Simulation summary

[r2SCAN meta-GGA] PrCuIn (space group P-62m): ε′(633 nm) = 4.0, imaginary part of the dielectric constant at a wavelength of 633 nm = 21
[r2SCAN meta-GGA] SrIn3Al (space group I4mm): ε′(633 nm) = 1.5, imaginary part of the dielectric constant at a wavelength of 633 nm = 29
[r2SCAN meta-GGA] SrAl8 (space group I4/mmm): ε′(633 nm) = -32, imaginary part of the dielectric constant at a wavelength of 633 nm = 37
[r2SCAN meta-GGA] Ta5NbC6 (space group C2/m): ε′(633 nm) = -8.5, imaginary part of the dielectric constant at a wavelength of 633 nm = 9.2